Mn2FeAl3 (P4/mmm) by r²SCAN → unscreened plasma energy of free electrons 3.80 eV, lowest plasmon 18.05 eV, plasmonic quality −ε1/ε2 at 633 nm 0.08, sunlight absorbed by an opaque piece 43 %, daylight through a 10 nm film 25 %, width of hyperbolic range 0.00 eV
CaLaPd2P2 (P6_3/mmc) by r²SCAN → unscreened plasma energy of free electrons 3.75 eV, least unscreened plasma energy over polarisations 0.60 eV, lowest plasmon 14.14 eV, sunlight absorbed by an opaque piece 55 %, daylight through a 10 nm film 44 %, width of hyperbolic range 0.39 eV
RhPdB (Fdd2) by r²SCAN → unscreened plasma energy of free electrons 3.64 eV, least unscreened plasma energy over polarisations 3.16 eV, lowest plasmon 22.77 eV, plasmonic quality −ε1/ε2 at 633 nm 0.08, sunlight absorbed by an opaque piece 41 %, daylight through a 10 nm film 27 %
Y3Ir2Ga7 (Cmmm) by r²SCAN → unscreened plasma energy of free electrons 4.35 eV, least unscreened plasma energy over polarisations 2.14 eV, lowest plasmon 14.61 eV, plasmonic quality −ε1/ε2 at 633 nm 0.21, sunlight absorbed by an opaque piece 40 %, daylight through a 10 nm film 25 %
Nb2IrGa3 (P63/mmc) by r²SCAN → unscreened plasma energy of free electrons 2.92 eV, least unscreened plasma energy over polarisations 2.72 eV, lowest plasmon 19.89 eV, sunlight absorbed by an opaque piece 44 %, daylight through a 10 nm film 22 %, width of hyperbolic range 0.00 eV
CeMgZn2 (Fm-3m) by r²SCAN → unscreened plasma energy of free electrons 4.42 eV, lowest plasmon 12.60 eV, plasmonic quality −ε1/ε2 at 633 nm 0.54, sunlight absorbed by an opaque piece 40 %, daylight through a 10 nm film 33 %, mean interband ε2 from 800 to 2500 nm 31
Mg4IrGa (I4/mcm) by r²SCAN → unscreened plasma energy of free electrons 5.11 eV, least unscreened plasma energy over polarisations 5.00 eV, lowest plasmon 12.87 eV, plasmonic quality −ε1/ε2 at 633 nm 0.44, sunlight absorbed by an opaque piece 32 %, daylight through a 10 nm film 29 %
Sc2HfPt9 (P4/mmm) by r²SCAN → unscreened plasma energy of free electrons 4.11 eV, lowest plasmon 12.45 eV, sunlight absorbed by an opaque piece 45 %, daylight through a 10 nm film 11 %, width of hyperbolic range 0.00 eV, mean interband ε2 from 800 to 2500 nm 19
Mg4Pd2PtAu (R-3m) by r²SCAN → unscreened plasma energy of free electrons 7.43 eV, lowest plasmon 14.52 eV, plasmonic quality −ε1/ε2 at 633 nm 1.5, sunlight absorbed by an opaque piece 21 %, daylight through a 10 nm film 42 %, width of hyperbolic range 0.00 eV
Mg7Ga3 (C2/m) by r²SCAN → unscreened plasma energy of free electrons 6.13 eV, least unscreened plasma energy over polarisations 5.85 eV, lowest plasmon 12.43 eV, plasmonic quality −ε1/ε2 at 633 nm 0.93, sunlight absorbed by an opaque piece 20 %, daylight through a 10 nm film 13 %
AuGaCl5 (C2/c) by r²SCAN+rVV10 → unscreened plasma energy of free electrons 2.05 eV, least unscreened plasma energy over polarisations 0.04 eV, lowest plasmon 2.09 eV, width of clear window above plasmon 1.19 eV, sunlight absorbed by an opaque piece 75 %, daylight through a 10 nm film 94 %
TaNb2W2 (Cmcm) by r²SCAN → unscreened plasma energy of free electrons 6.94 eV, least unscreened plasma energy over polarisations 6.16 eV, lowest plasmon 14.48 eV, plasmonic quality −ε1/ε2 at 633 nm 0.15, sunlight absorbed by an opaque piece 34 %, daylight through a 10 nm film 21 %
Ta2RhSe6 (C2/m) by r²SCAN+rVV10 → unscreened plasma energy of free electrons 2.09 eV, least unscreened plasma energy over polarisations 0.69 eV, lowest plasmon 20.72 eV, sunlight absorbed by an opaque piece 64 %, daylight through a 10 nm film 44 %, width of hyperbolic range 0.14 eV
YB (R-3m) by r²SCAN+rVV10 → unscreened plasma energy of free electrons 4.12 eV, least unscreened plasma energy over polarisations 3.31 eV, lowest plasmon 15.54 eV, plasmonic quality −ε1/ε2 at 633 nm 0.22, sunlight absorbed by an opaque piece 49 %, daylight through a 10 nm film 46 %
ZrCu7Ga5 (Imm2) by r²SCAN → unscreened plasma energy of free electrons 4.75 eV, least unscreened plasma energy over polarisations 4.36 eV, lowest plasmon 14.84 eV, plasmonic quality −ε1/ε2 at 633 nm 0.23, sunlight absorbed by an opaque piece 36 %, daylight through a 10 nm film 24 %
MgPtAl (Pnma) by r²SCAN → unscreened plasma energy of free electrons 5.98 eV, least unscreened plasma energy over polarisations 5.43 eV, lowest plasmon 17.31 eV, plasmonic quality −ε1/ε2 at 633 nm 1.1, sunlight absorbed by an opaque piece 27 %, daylight through a 10 nm film 33 %